Calculated properties

Ba7Sr6Hg(O2)14 (space group P1) was studied in r²SCAN, where its mass per unit volume equals 5.42 g/cm3, its ΔE vs. competing phases equals 40 meV per atom and its cohesive energy (E$_{coh}$) equals 4.43 eV per atom. Within r2SCAN+rVV10, the RaAg$_{2}$GeS$_{4}$(101) surface (space group #23) is found to have an E$_{surf}$ of 0.60 J/m2. Within HSE, Cu2Ga2Al4TeS9 (space group P1) is found to have a calculated bandgap energy of 2.94 eV. ordered In$_{0.8}$Ga$_{0.2}$As (space group #82) was studied in HSEsol, where its volume per atom equals 26.5 Å3/atom.